Calculated properties

According to PW6B95-D3(BJ)//ωB97X-D3(BJ), the abstraction reaction AlCl3 + SiCl3 → AlCl2 + SiCl4 in the gas phase has a reaction enthalpy at 298 K of 26.3 kJ/mol.
At the r²SCAN+rVV10 level, a Si atom (bonded to O and 3 C) of intact adsorbed SiMe3(OMe) on bare NiSi (010) substrate (Pnma axes, b < a, c) (θ = 0.89 nm⁻²) (remark: the thin slab distorts; the surface is metastable, as it has a lower form) shows a bond length Si-O of 1.75 Å, a shortest bond length Si-C of 1.85 Å, a longest bond length Si-C of 1.86 Å and a height above the adsorbate-free surface's top heavy atom of 3.2 Å.
According to RPBE, Pt_3 cluster adsorbed on Ru(0001) (lowest-lying isomer found, unreacted with the support) (remark: the same calculation in r2SCAN+rVV10 missed its lab check) has a binding energy per atom against isolated adatoms (positive if bound) of 0.20 eV, an energy to detach one atom as an isolated adatom of 0.45 eV, an energy per atom relative to the bulk metal of -0.01 eV and a binding energy per atom against free atoms (positive if bound) of 4.84 eV.
At the DD-PBE0 on r²SCAN+rVV10 geometries level, a rutile TiO2 supercell of 16 formula units with 3 Ti replaced by Sc and another 1 Sc added interstitially (space group P1, fully optimized lattice, most stable atomic arrangement found) (remark: not checked against measurements; the rutile cell can't hold a distortion that may lower it) shows a calculated band gap of 3.86 eV.
At the LAK on r²SCAN geometries level, a Ga atom (bonded to 4 O; 3.38 Å from the defect) at interstitial H (charge +1; as a hydroxyl; nearest metals Ga at 2.3 Å, Zn at 2.4 Å, Zn at 2.6 Å, In at 2.8 Å and In at 2.8 Å) in amorphous form of InGaZnO4 (remark: such values missed their lab check; a learned potential made the glass; includes a lasting rearrangement of the glass; the sign means little, as η is near 1) shows a quadrupole coupling C_Q of ⁷¹Ga of -17.0 MHz.
According to HISS, the point defect Mo(i) in monoclinic hafnium dioxide (spin state with total moment 0 μB for defect charge 0 and 1 μB for defect charge -1, metastable form of the defect at charge 0) (remark: a lower electronic state was found; such values missed their lab check) has a vertical photoionization energy (electron release from charge -1) of 2.09 eV.
According to HISS, vacant O site near the boundary between non-crystalline HfO2 and non-crystalline InGaZnO4 (1.0 Å into the amorphous InGaZnO4 from interface 1, total charge 0, reaction: the O vacancy + H2 → 2 H on its cations) (remark: one path at one site in one model; an end point may not be fully relaxed; not checked against measurements) has a forward barrier of 0.94 eV, a reverse barrier of 0.69 eV and a reaction energy (final less initial state) of 0.25 eV.
At the PBEsol on HSE06 geometries level, interstitial C (charge +2; 2.3 Å into the 4H-SiC from the interface at the C face (000-1) of 4H-SiC; nearest its centre are C at 0.0 Å, C at 1.3 Å and C at 1.3 Å) in a stack of 4H-SiC/SiO2 heterostructure formed on the polar faces (remark: atoms' shifts narrowly missed their lab check; one small model of the interface) shows an initial-state Si 2p binding-energy shift caused by the defect (mean over 2 atoms 3.3 Å from the defect's centre) of 0.93 eV.
At the DFT (r2SCAN) level, the point defect Re(Ga) in GaN (gallium mononitride) (spin-polarized, total moment 1 μB at charge state +3 and 2 μB at charge state +2) (remark: such values missed their lab check) shows a relaxation energy (charge +3, from the geometry of charge +2) of 0.52 eV, a Huang Rhys factor (charge +3, from the geometry of charge +2) of 9.4, an effective phonon energy (charge +3, along the +3/+2 configuration coordinate) of 49 meV, a relaxation energy (charge +2, from the geometry of charge +3) of 0.55 eV, a Huang Rhys factor (charge +2, from the geometry of charge +3) of 9.8 and an effective phonon energy (charge +2, along the +3/+2 configuration coordinate) of 50 meV.
According to ωB97M-V/SMD//B3LYP-D4, the first intermediate in the aqueous cleavage of the Si-N bond of Si(OH)3-NHSiH3 (a cluster model of silicon nitride) by HO2⁻ (keeping its O-O bond) (3 further explicit waters, etchant at 1 mol/L, associative path; at this point: adduct) has a Si-N Wiberg bond order (bond to the leaving group) of 0.72, an intrinsic atomic orbital charge on the central Si of 1.82 e and an intrinsic atomic orbital charge on the leaving N of -1.19 e.
According to ωB97X-D3(BJ), gaseous Se(SH)⁺ (triplet, cation of: (sulfanyl)selenium) (remark: a ground state's spin is unsure) has a Hirshfeld charge on the Se atom of 0.57 e, a Hirshfeld charge on the sulfanyl ligand of 0.43 e, a Hirshfeld spin population on the Se atom of 1.50 and a Hirshfeld spin population on the sulfanyl ligand of 0.51.
At the HSE06 on r²SCAN geometries level, an O vacancy (charge +1; the missing O was bonded to 1 Ga and 3 Zn; nearest metals Ga at 1.7 Å, Zn at 1.8 Å, Zn at 2.6 Å, Zn at 2.6 Å and Zn at 3.5 Å) in amorphous Ga-Zn-O with Ga:Zn = 1:2 (remark: not checked against measurements; a learned potential made the glass; this form is never the stable one in HSE06) shows a standard deviation of the whole ESR pattern from In, Ga and H hyperfine splittings of 72.9 mT, a standard deviation of the whole ESR pattern from In, Ga and H hyperfine splittings (without the nucleus that adds most) of 2.1 mT and a participation ratio of the spin (as a share of a cell of about 160 atoms) of 0.038.